DFT results

Formula	Space group	Case	Theory	Remark	Result
SiMe3(NMe2) adsorbed on chlorinated rutile TiO2(110), with 2.6 terminal Cl and 2.6 bridging Cl per nm²	-	associative (non-dissociative) adsorption at 0.87 nm⁻²	r²SCAN+rVV10	not checked against measurements; the gap nearly closes, so it's sensitive to the cell and method; depends on the slab's thickness	adsorption energy (negative if bound) -0.87 eV
non-crystalline In–Ga–Zn oxide with [In]:[Ga]:[Zn] = 3:1:2	-	In atom (bonded to 6 O at 2.07 to 2.52 Å), pristine structure from quench run 4	LAK on r²SCAN geometries	such values missed their lab check, which had only other elements; a learned potential made the glass	quadrupole coupling C_Q of ¹¹⁵In -244 MHz
substitutional S at a lattice site 4.6 Å below the stepped Ir(211) surface	-	-	rev-vdW-DF2	this method missed its lab check on pure metals	substitution energy (S taken from gaseous H2S minus H2, Ir returned to solid Ir) 2.40 eV
reaction TaH3(Cp)* → TaH3* + (Cp)* on Si-terminated TaSi2(10-12)	-	-	rev-vdW-DF2	a much lower path may exist; DFT didn't follow the whole path	Ta-C distance in the transition state (breaking bond) 2.94 Å; magnitude of the transition state's imaginary frequency (rigid slab) 86 cm-1; net Bader charge on the adsorbate in the transition state -0.84 e; zero-point correction to the forward barrier -0.08 eV
polar orthorhombic hafnium oxide	Pca21, no. 29	H_i–Mg_Hf pair, minimum-energy configuration at every charge state	HSE06	the pair may not be bound; not checked against measurements	transition level above valence band (-1/-3) 4.52 eV; pressure coefficient of the transition level's height above the valence band (-1/-3) 14 meV/GPa; pressure coefficient of the transition level's depth below the conduction band (-1/-3) -5 meV/GPa
zinc-blende Ge0.5Si0.5	F-43m, no. 216	point defect Co_Si	r2SCAN	-	Bader charge of the Co atom (defect charge +1) -0.04 e; Bader charge of the Co atom (defect charge 0) 0.03 e; Bader charge of the Co atom (defect charge -1) 0.07 e
sinoite (disilicon dinitride oxide)	-	point defect B_i	DD-RSH-CAM	a lower state may be missing; the host's gap may be too wide; this method missed its lab check	transition level above valence band (0/-1) 4.28 eV; transition level below conduction band (0/-1) 3.82 eV; transition level above valence band (-1/-2) 6.33 eV; transition level below conduction band (-1/-2) 1.78 eV
(Li, Ti)-codoped w-AlN with Li on 2.08% and Ti on 4.17% of cation sites	-	fully relaxed, single Al45Ti2LiN48 SQS	r²SCAN+rVV10	-	static permittivity perpendicular to c (at fixed strain) 8.17; static permittivity along c (at fixed strain) 9.90
monoclinic IGZO	P2/m, no. 10	H_i–Li_Zn pair, Ga and Zn ordered in rows, charge 0, C1 symmetry, atom: the defect's H, with 1 O and 1 Li as neighbours	r2SCAN	-	single-atom (Einstein) wavenumber (stiffest axis, with all other atoms held) 2941 cm-1; single-atom (Einstein) wavenumber (middle axis, with all other atoms held) 1195 cm-1; single-atom (Einstein) wavenumber (softest axis, with all other atoms held) 1015 cm-1
tetragonal hafnium dihydride	-	structure optimized with r2SCAN	LAK	-	ballistic conductance per area (across the (001) plane) 0.407 ×10¹⁵ S/m²; ballistic conductance per area (across the (100) plane) 0.410 ×10¹⁵ S/m²; ballistic conductance per area (across the (110) plane) 0.393 ×10¹⁵ S/m²; ballistic conductance per area (across the (101) plane) 0.409 ×10¹⁵ S/m²; ballistic conductance per area (across the (111) plane) 0.405 ×10¹⁵ S/m²
bare copper(111)	-	(diisopropylamino)silane adsorbed on a full inhibitor layer of aniline (bound by aniline → C6H6N* + ½ H2; 5.4 per nm²), surface cell area 1.48 nm²	r²SCAN+rVV10	-	shortest distance from the molecule's H to an inhibitor's H 2.24 Å; height of the precursor's Si above the undisturbed layer's top heavy atom 6.0 Å; net Bader charge of the adsorbed molecule 0.00 e
low quartz (silica)	-	point defect Cr_Si, minimum-energy configuration at every charge state	r2SCAN	the supercell may bias an open shell's anisotropy; not checked against measurements	lowest principal value of the elastic dipole (positive if it expands the crystal) (charge -1, Fermi level at the valence band top) 1.6 eV; middle principal value of the elastic dipole (positive if it expands the crystal) (charge -1, Fermi level at the valence band top) 1.7 eV; highest principal value of the elastic dipole (positive if it expands the crystal) (charge -1, Fermi level at the valence band top) 7.1 eV